DFT results

reaction Ru(acac)2(CO)2* → Ru(acac)2(CO)* + CO* on Ru(0001) precovered with 1.3 acac per nm², 1.59 nm² cell, acac: acetylacetonate; rev-vdW-DF2 (remark: this method missed its lab check on clean surfaces' barriers; any barrier to entering the layer is left out); transition-state energy referenced to the vapor-phase reactant: -2.46 eV
formation of C* and O* from CO* on Mo(110) already covered by 7.1 CO per nm², 1.12 nm² cell; optB88-vdW//rev-vdW-DF2 (remark: the same calculation in rev-vdW-DF2 missed its lab check on clean surfaces' barriers; the barrier may be too high, as the path starts above the reactants' lowest state; any barrier to entering the layer is left out); transition-state energy referenced to the vapor-phase reactant: -0.41 eV
reaction Cu(acac)2* → Cu(acac)* + acac* on Al-terminated θ-CuAl2(001) precovered with 2.7 CH3CH(CH2)CH3 per nm², 1.83 nm² cell, acac: acetylacetonate; rev-vdW-DF2 (remark: this method missed its lab check on clean surfaces' barriers; the surface itself rearranges; the layer rearranges into a higher form than its reference, and a lower one may exist; the search may have missed a lower arrangement of the layer); transition-state energy referenced to the vapor-phase reactant: -4.03 eV
reaction AlH2(acac)* → AlH(acac)* + H* on Ir(111), acac: acetylacetonate; r²SCAN+rVV10//rev-vdW-DF2 (remark: the same calculation in rev-vdW-DF2 missed its lab check); transition-state energy referenced to the vapor-phase reactant: -4.36 eV